Calculations on the (110) surface plane of tetragonal HfZr2Ag (No. 123) (film thickness 11.1 Å) with vdW-DF-cx yield a work function φ of 3.93 eV. Calculations on the (110) surface plane of tetragonal IrCoGa2 (No. 123) (film thickness 8.3 Å) with hybrid DFT (HSE06) (remark: doubtful) yield a work function φ of 4.70 eV. With hybrid DFT (HSE06), we obtain for a (010)-oriented film of Rh3CuZn2 (film thickness ~13 Å, {110}-oriented with respect to the parent cubic axes) a work function φ of 4.91 eV. Calculations on an isolated sheet of monoclinic TiNiSnS3 (No. 11) (layer count 3) with rVV10 yield a work function φ of 4.03 eV. Calculations on the (11-20) surface of HfTiN2 (P63/mmc) (7.7 Å film) with hybrid DFT (HSE06) yield a work function φ of 3.49 eV. With N12, we obtain for the (110) surface of MnFe2PtNi2 (P4mm) (5.6 Å film) (remark: not the ground state) a work function φ of 4.39 eV. With DFT (r2SCAN), we obtain for the (100) surface plane of tetragonal CeNi2Si2 (No. 139) (film thickness 6.0 Å) (remark: doubtful) a work function φ of 3.83 eV. Calculations on the (010) surface plane of monoclinic Ag2In5Sn (No. 8) (film thickness 4.8 Å) with HSEsol yield a work function φ of 4.13 eV. With r²SCAN+rVV10, we obtain for the (111) surface plane of L12 Mn3Sb (No. 221) (film thickness 8.7 Å) a work function φ of 4.08 eV. With vdW-DF3-opt1, we obtain for the (11-20) surface of MgB (R-3m) (7.8 Å film) a work function φ of 4.11 eV. With HISS, we obtain for the (010) surface plane of monoclinic Ni7Zn3 (No. 12) (film thickness 5.4 Å) (remark: doubtful) a work function φ of 4.06 eV. Calculations on the (110) surface of Ta2VFe (P4/mmm) (4.3 Å film) with hybrid DFT (HSE06) (remark: doubtful) yield a work function φ of 4.49 eV.